compound, space group, theory, average volume per atom [Å³ per atom]
CuIrCeGe2, P4/nmm, GGA-PBE, 18